According to PBEsol ΔSCF on r2SCAN+rVV10 geometries, a Ti atom (bonded to 4 Br, and to O of the surface) of intact adsorbed TiBr4 on α-cristobalite SiO2(101) with 4.9 single silanols per nm² (coverage 0.61 per nm²) (remark: its lab check passed, but had no case like this; its calibration, in a metal, may not carry over; less sure for a transition metal in a compound) has a core-level Ti 2p3/2 binding energy (from the vacuum level of the adsorbate-free surface, calibrated to one measured line) of 463.11 eV.
At the r2SCAN ΔSCF on r2SCAN+rVV10 geometries level, a surface Ti atom (bonded to 5 N, and to N of the adsorbate; 0.1 Å below the adsorbate-free surface's top heavy atom) beside intact adsorbed imidazole on clean (100)-oriented TiN surface (surface coverage 0.86 nm⁻²) (remark: its lab check passed, but had no case like this; its calibration, in a metal, may not carry over; the hole is probably overscreened in this small cell) shows a core-level Ti 2p3/2 binding energy (from the Fermi level, calibrated to one measured line) of 454.89 eV.
At the PBEsol ΔSCF on r2SCAN+rVV10 geometries level, a surface Ti atom (bonded to 8 Si, and to O of the adsorbate; level with the adsorbate-free surface's top heavy atom) beside intact adsorbed MeOH on clean C54-TiSi2(001) (surface coverage 0.64 nm⁻²) (remark: its lab check passed, but had no case like this; the thin slab distorts; the surface is metastable, as it has a lower form; its calibration, in a metal, may not carry over) shows a core-level Ti 2p3/2 binding energy (from the Fermi level, calibrated to one measured line) of 453.98 eV.
According to r2SCAN ΔSCF on r2SCAN+rVV10 geometries, a Ti atom (in Cl2Ti; bonded to 2 Cl, and to 4 Mo of the surface) of the adsorbed product of the step TiCl3* → TiCl2* + Cl* (earlier: TiCl4 dissociates at its bond to Cl) on clean (110) surface of molybdenum (surface coverage 0.89 nm⁻²) (remark: its lab check passed, but had no case like this; its calibration, in a metal, may not carry over; the product may have lower forms; less sure for a transition metal in a compound) has a core-level Ti 2p3/2 binding energy (from the Fermi level, calibrated to one measured line) of 453.86 eV.
At the r2SCAN ΔSCF level, the mean line of the regular Ti atoms inside the electrode in a stack of monoclinic HfO2(010) between TiN(001) electrodes (remark: one small model of the interface; the stack has a lower, rebuilt form) shows a core-level Ti 2p3/2 binding energy (from the Fermi level, calibrated to one measured line) of 455.09 eV.
At the r2SCAN ΔSCF on r2SCAN+rVV10 geometries level, a surface Ti atom (bonded to 5 O, and to N of the adsorbate; 1.0 Å below the adsorbate-free surface's top heavy atom) beside the adsorbed product of the step Hf(NMe2)4 → Hf(NMe2)3* + NMe2* on clean rutile TiO2(110) surface (surface coverage 0.87 nm⁻²) (remark: its lab check passed, but had no case like this; its calibration, in a metal, may not carry over; the product may have lower forms; less sure, as electrons probably drifted into a level that the hole pulls down; less sure for a transition metal in a compound) shows a core-level Ti 2p3/2 binding energy (from the vacuum level of the adsorbate-free surface, calibrated to one measured line) of 463.24 eV.
At the r2SCAN ΔSCF level, the mean line of the regular Ti atoms inside the electrode in a stack of orthorhombic Hf0.5Zr0.5O2 between TiN(111) electrodes with 5.6 more O per nm² (remark: one small model of the interface; the oxide has a head-to-head domain wall) shows a core-level Ti 2p3/2 binding energy (from the Fermi level, calibrated to one measured line) of 455.15 eV.
According to PBEsol ΔSCF on r2SCAN+rVV10 geometries, a surface Ti atom (bonded to 5 O; 0.1 Å below the surface's top heavy atom; one of 8 alike) of bare tetragonal SrTiO3(001), TiO2-ended (remark: its lab check passed, but had no case like this; the real surface's full reconstruction is left out; its calibration, in a metal, may not carry over; less sure for a transition metal in a compound) has a core-level Ti 2p3/2 binding energy (from the vacuum level, calibrated to one measured line) of 461.52 eV.
According to RPBE ΔSCF on r2SCAN+rVV10 geometries, a Ti atom (in Cl2Ti; bonded to 2 Cl, and to 4 Ir of the surface) of the adsorbed product of the step TiCl3* → TiCl2* + Cl* (earlier: TiCl4 dissociates at its bond to Cl) on clean (111) surface of iridium (surface coverage 0.98 nm⁻²) (remark: its lab check passed, but had no case like this; its calibration, in a metal, may not carry over; the product may have lower forms; less sure for a transition metal in a compound) has a core-level Ti 2p3/2 binding energy (from the Fermi level, calibrated to one measured line) of 454.68 eV.
At the PBEsol ΔSCF on r2SCAN+rVV10 geometries level, a Ti atom (bonded to 4 N, and to N of the surface) of intact adsorbed Ti(NMe2)4 on amorphous Si3N4 with NH2 and NH surface densities of 4.3 and 4.3 nm⁻², respectively (surface coverage 0.86 nm⁻²) (remark: its lab check passed, but had no case like this; one small patch, and a learned potential made the glass; the surface is metastable, as it has a lower form; partly dissociated, with a bond stretched by over 18%; its calibration, in a metal, may not carry over; a bond of the surface opens; less sure, as electrons probably drifted into a level that the hole pulls down; less sure for a transition metal in a compound) shows a core-level Ti 2p3/2 binding energy (from the vacuum level of the adsorbate-free surface, calibrated to one measured line) of 460.03 eV.
According to r2SCAN ΔSCF on r2SCAN+rVV10 geometries, a Ti atom (in Cl3Ti; bonded to 3 Cl, and to 2 O of the surface) of reacted TiCl4 (split into Cl3Ti (on Hf and O) and Cl (on Hf)) on clean (001) face of HfO2 in the monoclinic phase (surface coverage 0.95 nm⁻²) (remark: its lab check passed, but had no case like this; the surface is metastable, as it has a lower form; its calibration, in a metal, may not carry over; other products may be lower; less sure, as electrons probably drifted into a level that the hole pulls down; less sure for a transition metal in a compound) has a core-level Ti 2p3/2 binding energy (from the vacuum level of the adsorbate-free surface, calibrated to one measured line) of 463.33 eV.
At the r2SCAN ΔSCF on r2SCAN+rVV10 geometries level, a Ti atom (bonded to 4 N, and to O of the surface) of intact adsorbed Ti(NMe2)4 on bare amorphous InGaZnO4 (coverage 0.86 per nm²) (remark: its lab check passed, but had no case like this; one small patch, and a learned potential made the glass; its calibration, in a metal, may not carry over; at best metastable, as a reacted form is lower; less sure for a transition metal in a compound) shows a core-level Ti 2p3/2 binding energy (from the vacuum level of the adsorbate-free surface, calibrated to one measured line) of 462.10 eV.
At the PBEsol ΔSCF on r2SCAN geometries level, the mean line of the regular Ti atoms inside the electrode in a stack of amorphous HfO2 layer between (001)-oriented Ti3AlC electrodes (remark: one small model of the interface) shows a core-level Ti 2p3/2 binding energy (from the Fermi level, calibrated to one measured line) of 454.62 eV.
According to LAK ΔSCF on r2SCAN geometries, a Ti atom (bonded to 5 N at 2.02 to 2.12 Å; 2.2 Å into the electrode from the electrode's outer plane) in a stack of sandwich of non-crystalline SiO2 between TiN(001) slabs (oxygen content raised by 1.7 atoms per nm²) (remark: atoms' shifts narrowly missed their lab check; one small model of the interface) has a core-level Ti 2p3/2 binding energy (from the Fermi level, calibrated to one measured line) of 454.77 eV and a core-level Ti 2p binding-energy shift (relative to the mean line inside the electrode) of -0.20 eV.
According to RPBE ΔSCF on r2SCAN+rVV10 geometries, a clean (100)-oriented TiC surface (remark: its lab check passed, but had no case like this; its calibration, in a metal, may not carry over) has a core-level Ti 2p3/2 binding energy (interior line, in the bulk, from the Fermi level, calibrated to one measured line) of 454.32 eV.
At the r2SCAN ΔSCF on r2SCAN+rVV10 geometries level, a Ti atom (bonded to 3 O and 5 C) of gaseous trimethoxo(pentamethylcyclopentadienyl)titanium (Ti(C5Me5)(OMe)3) (isolated-molecule calculation) (remark: its calibration, in a metal, may not carry over; less sure for a transition metal in a compound) shows a core-level Ti 2p3/2 binding energy (from the vacuum level, calibrated to one measured line) of 461.47 eV.
At the r2SCAN ΔSCF on r2SCAN+rVV10 geometries level, a Ti atom (in Cl3Ti; bonded to 3 Cl, and to 3 Si and 4 Ni of the surface) of reacted TiCl4 (split into Cl3Ti (on Ni and Si) and Cl (on Si)) on bare, unpassivated NiSi(010) (space group No. 62, Pnma setting, b shortest) (surface coverage 0.89 nm⁻²) (remark: its lab check passed, but had no case like this; the thin slab distorts; the surface is metastable, as it has a lower form; its calibration, in a metal, may not carry over; other products may be lower; less sure for a transition metal in a compound) shows a core-level Ti 2p3/2 binding energy (from the Fermi level, calibrated to one measured line) of 454.53 eV.
At the LAK ΔSCF on r2SCAN geometries level, a Ti atom (bonded to 6 N at 2.09 to 2.15 Å; 4.2 Å into the electrode from the electrode's outer plane) in a stack of monoclinic ZrO2(010) between TiN(001) electrodes (remark: atoms' shifts narrowly missed their lab check; one small model of the interface; the stack has a lower, rebuilt form; the stack's own moments are left out) shows a core-level Ti 2p3/2 binding energy (from the Fermi level, calibrated to one measured line) of 455.00 eV and a core-level Ti 2p binding-energy shift (relative to the mean line inside the electrode) of 0.01 eV.